Compound  Symmetry  Theory  Result
NiCoFe2  P4/mmm  PBE  elastic stiffness coefficient c44 106.6 GPa; maximum atom-resolved spin moment 2.761 μ_B
AlInO3  R3  SevenNet-0 (machine-learned potential)  elastic stiffness coefficient c44 53.39 GPa; maximum zone-centre vibrational frequency of the computational cell 647.8 cm-1